We ran r2SCAN+rVV10 on the NaSnP (0001) surface in P6₃mc and found that its γ_surf is 0.54 J m-2.